First-principles data

When the scandium aluminum nitride Sc5Al2N7 (No. 166) is calculated with PET-OMAD-S+D3(BJ) (machine-learned potential) (remark: without LO-TO splitting), the top optical phonon is 715 cm-1.
When Mg2CdPI2Cl (P4/mmm) is calculated with PET-OMAD-S (machine-learned potential) (remark: without LO-TO splitting), the top optical phonon is 222 cm-1.
When rock-salt ZrN (No. 225) (pressurized to 7.5 GPa) is calculated with SevenNet-l3i5 (machine-learned potential) (remark: without LO-TO splitting), the top optical phonon is 491 cm-1.
When NaLiO2 (P63/mmc) is calculated with PBEsol (remark: without LO-TO splitting), the top optical phonon is 738 cm-1.
When GeSiO4 (No. 65) (under uniaxial strain of +1% in the [010] direction) is calculated with optB88-vdW (remark: without LO-TO splitting), the top optical phonon is 842 cm-1.
We ran PBEsol on SiC3 (P-4m2) (+1.5% biaxial strain in the (001) plane) (remark: without LO-TO splitting) and found that its top optical phonon is 1036 cm-1.
When the titanium tungsten germanide TiWGe2 (No. 25) is calculated with PET-OMat-S (machine-learned potential) (remark: without LO-TO splitting), the top optical phonon is 322 cm-1.
We ran EAM (force field) on the W-Ni-Al compound WNi2Al (No. 225) (pressurized to 8 GPa) (remark: without LO-TO splitting) and found that its top optical phonon is 309 cm-1.
We ran PBE+D3(BJ) on MoWS2Te2 (No. 187) (under biaxial strain of +1.5% in the (0001) plane, other dimensions fixed) (remark: without LO-TO splitting) and found that its top optical phonon is 401 cm-1.
When the hafnium cadmium tin carbide Hf4CdSnC2 (No. 187) is calculated with SevenNet-l3i5 (machine-learned potential) (remark: without LO-TO splitting), the top optical phonon is 501 cm-1.
We ran PET-OMat-S (machine-learned potential) on NiRhAsBi (No. 156) (remark: without LO-TO splitting) and found that its top optical phonon is 236 cm-1.
When the platinum palladium silicide Pt3Pd3Si2 (No. 47) is calculated with PET-OMat-S (machine-learned potential) (remark: without LO-TO splitting), the top optical phonon is 240 cm-1.